[GGA-PBEsol] B6N5Sb (Cm, No. 8): average nearest-neighbor distance at the 4-coordinate N site = 1.596 Å